Q: What does HSE06 give for MgB$_{2}$C$_{2}$ (space group Pnnm)?
A: The net magnetic moment μ is 0.00 μ_B/atom.

Task: estimate the r²SCAN+rVV10 result for InAsF6 (space group R-3).
Answer: rigidity modulus 8 GPa and Young's modulus E 23 GPa